DFT results

| compound | system | functional | remark | result |
|---|---|---|---|---|
| Ge(100)-(2×1):H with one H per dimer atom | etch step (*Ge)2(*GeH)Ge• + NF3(g) → (*Ge)2(*GeH)GeF + NF2(g) (the dangling bond taking F from NF3), 1.28 nm² supercell | HSE06-D3(BJ)//r2SCAN+rVV10 | its k-points omit Γ, so the gap may be too wide | calculated thin-slab bandgap (before the etch step, surface states included) 1.09 eV; E<sub>HOMO</sub> − E<sub>vac</sub> of the slab before reaction -5.11 eV; lowest unoccupied orbital energy of the initial slab on the absolute vacuum scale -4.02 eV; calculated E<sub>g</sub> of the thin slab at the TS, surface states included 1.05 eV; calculated post-step slab gap (thin slab, incl. surface states, free of gaseous products) 1.75 eV; highest occupied eigenvalue of the reacted slab, referenced to the vacuum level, with no gas-phase products present -5.42 eV |
| otherwise clean GaP(001)-(2×4) with mixed dimers | reaction AsH2C(CH3)3(g) + Cl* → AsHC(CH3)3* + HCl(g) (exchange with a surface group; the molecule's H atom bonds to the surface group's Cl atom, and the rest of the molecule stays on the surface) at a surface Ga atom, H adsorbed on a neighboring P atom, simulation cell of 2.36 nm² | HSE06-D3(BJ)//r2SCAN+rVV10 | its k-points omit Γ, so the gap may be too wide | calculated electronic gap of the thin slab model with its surface states prior to the reaction step 1.93 eV; E<sub>HOMO</sub> − E<sub>vac</sub> of the slab before the reaction step -5.40 eV; position of the initial slab's lowest empty electronic state relative to E<sub>vac</sub> -3.47 eV; calculated thin-slab E<sub>g</sub> at the TS including surface states 1.83 eV; calculated gap between the highest occupied and lowest unoccupied levels of the reacted thin slab (surface states included, any gaseous product removed) 1.82 eV; E<sub>HOMO</sub> (slab, vs. vacuum, after reaction, any gas product removed) -4.96 eV |
| β-Si<sub>3</sub>N<sub>4</sub>(0001) with 6.0 × 10¹⁴ NH<sub>2</sub>/cm² and 6.0 × 10¹⁴ NH/cm² | etch step (*N)SiF3 + Cl2(g) → *NCl + SiClF3(g) (Cl2 breaking the last Si-N back bond; once the site has reacted with 2 HF; the site also has a dative bond), 1.50 nm² supercell | HSE06-D3(BJ)//r2SCAN+rVV10 | other bonds change too; the reference surface relaxed to a lower form | calculated post-step slab gap (thin slab, incl. surface states, free of gaseous products) 4.07 eV; highest occupied eigenvalue of the reacted slab, referenced to the vacuum level, with no gas-phase products present -4.99 eV; E<sub>LUMO</sub> − E<sub>vac</sub> of the slab (after the step, any gaseous product desorbed) -0.92 eV |
| amorphous Si<sub>2</sub>N<sub>2</sub>O with 1.7 × 10¹⁴ NH<sub>2</sub>/cm², 3.4 × 10¹⁴ OH/cm² and 3.4 × 10¹⁴ NH/cm² | etch step (*N)(*O)2Si(NH2) + HF(g) → (*O)2SiF(NH2) + *NH (HF breaking the Si-N back bond), attack on the 1.72 Å bond of the Si with pre-reaction bonds to O (1.63, 1.64 Å) and N (1.71, 1.72 Å), in a cell of 1.18 nm² | HSE06-D3(BJ)//r2SCAN+rVV10 | one patch of a glass that a learned potential made; one site of one small amorphous model; the surface is metastable, as it has a lower form | calculated thin-slab bandgap (before the etch step, surface states included) 5.19 eV; E<sub>HOMO</sub> − E<sub>vac</sub> of the slab before reaction -6.25 eV; lowest unoccupied orbital energy of the initial slab on the absolute vacuum scale -1.06 eV; calculated E<sub>g</sub> of the thin slab at the TS, surface states included 5.24 eV |
| α-cristobalite SiO<sub>2</sub>(101) surface with 4.9 single silanol groups/nm² | reaction O-BCl2* + N2H4 → O-BCl(NHNH2)* + HCl (co-reactant's ligand exchange; following O-H* + BCl3 → O-BCl2* + HCl; the grafted B is bonded to one O of the surface), 1.63 nm² surface cell | HSE06-D3(BJ)//r2SCAN+rVV10 | - | calculated electronic gap of the thin slab model with its surface states prior to the reaction step 7.48 eV; E<sub>HOMO</sub> − E<sub>vac</sub> of the slab before the reaction step -8.95 eV; position of the initial slab's lowest empty electronic state relative to E<sub>vac</sub> -1.47 eV; calculated gap between the highest occupied and lowest unoccupied levels of the reacted thin slab (surface states included, any gaseous product removed) 5.93 eV; E<sub>HOMO</sub> (slab, vs. vacuum, after reaction, any gas product removed) -7.28 eV; E<sub>LUMO</sub> of the reacted slab vs. vacuum (any gas-phase product removed) -1.34 eV |
| slab of Si(110) whose top-layer atoms are each capped with one F | etch step F2(g) → F (on the site's neighbour Si) + F (on the site's own Si), with the surface's Si-Si parted (the first reaction of F2 near the Si-Si back bond of (*Si)(*SiF)2SiF), 1.25 nm² supercell | HSE06-D3(BJ)//r2SCAN+rVV10 | its k-points omit Γ, so the gap may be too wide | calculated thin-slab bandgap (before the etch step, surface states included) 2.43 eV; E<sub>HOMO</sub> − E<sub>vac</sub> of the slab before reaction -7.36 eV; lowest unoccupied orbital energy of the initial slab on the absolute vacuum scale -4.93 eV; calculated E<sub>g</sub> of the thin slab at the TS, surface states included 1.47 eV; calculated electronic band gap of the product-adsorbed thin slab, with surface states included 2.45 eV |
| GaN(11-20), otherwise clean | reaction NH3(g) + Cl* → NH2* + HCl(g) (exchange with a surface group; the molecule's H atom bonds to the surface group's Cl atom, and the rest of the molecule stays on the surface) at a surface Ga atom, H adsorbed on a neighboring N atom, simulation cell of 1.14 nm² | HSE06-D3(BJ)//r2SCAN+rVV10 | its k-points omit Γ, so the gap may be too wide | calculated electronic gap of the thin slab model with its surface states prior to the reaction step 3.69 eV; E<sub>HOMO</sub> − E<sub>vac</sub> of the slab before the reaction step -6.79 eV; position of the initial slab's lowest empty electronic state relative to E<sub>vac</sub> -3.11 eV; calculated gap between the highest occupied and lowest unoccupied levels of the reacted thin slab (surface states included, any gaseous product removed) 3.54 eV; E<sub>HOMO</sub> (slab, vs. vacuum, after reaction, any gas product removed) -6.11 eV; E<sub>LUMO</sub> of the reacted slab vs. vacuum (any gas-phase product removed) -2.57 eV |
| C(100)-(2×1):H diamond with one H per dimer C | etch step (*C)2(*CH)CH + HF(g) → (*C)2(*CH)CF + H2(g) (HF replacing H), 1.01 nm² supercell | r2SCAN+rVV10 | its k-points omit Γ, so the gap may be too wide | calculated thin-slab bandgap (before the etch step, surface states included) 4.36 eV; calculated E<sub>g</sub> of the thin slab at the TS, surface states included 1.94 eV; calculated post-step slab gap (thin slab, incl. surface states, free of gaseous products) 4.38 eV |